Formula & System & Functional & Remark & E_seg at the most stable site vs. the same site type in bulk CoSi₂ (negative if bound) [eV] \\
\hline
Cu substituting for Co at the Σ5 (310)[001] symmetric tilt grain boundary in fluorite CoSi2 & boundary loaded with 1.12 solute atoms per nm² & PBEsol & not checked against measurements; a lower structure may exist & -0.73 \\